First-principles data

We ran r²SCANh+SOC on orthorhombic ordered Mg0.5Cd0.25Zn0.25Te (space group Amm2, orthorhombic) and found that its computed Eg (direct) is 2.176 eV.